First-principles data

compound, space group, method, remark, enthalpy of formation [eV per atom]
tetragonal Ga4PBiSb2, I-4, PBEsol+D3(BJ), doubtful: it includes the strain energy of another functional's geometry, -0.07